First-principles data

B3LYP-D4/C-PCM gives the first transition state in the aqueous cleavage of the Sc-O bond of Sc(OH)2(H2O)-OSi(OH)3 (a cluster model of a silicate of Sc) by H2O2 (keeping its O-O bond) (3 further explicit waters, etchant at 1 mol/L, a path on which the metal first binds the new group; at this point: Sc-O forms) a Sc-O distance (bond to the leaving group) of 1.995 Å, a magnitude of the imaginary frequency of 88 cm-1, a Sc-O distance (forming bond) of 3.128 Å and an angle between the forming bond and the bond to the leaving group of 86 degrees.
B3LYP-D4/C-PCM predicts that the third intermediate in the aqueous cleavage of the Sc-O bond of Sc(OH)2(H2O)-OSi(OH)3 (a cluster model of a silicate of Sc) by H2O2 (keeping its O-O bond) (3 further explicit waters, etchant at 1 mol/L, a path on which the metal first binds the new group; at this point: with the bond whole and a new group other than water on the metal) has a Sc-O distance (bond to the leaving group) of 2.305 Å.
B3LYP-D4/C-PCM predicts that the third intermediate in the aqueous cleavage of the Sc-O bond of ScF2(H2O)-OSc(OH)2(H2O) (a cluster model of Sc2O3) by HF2⁻ (3 further explicit waters, etchant at 1 mol/L, a path on which the metal first binds the new group; at this point: with the bond whole and a new group other than water on the metal) has a Sc-O distance (bond to the leaving group) of 2.374 Å.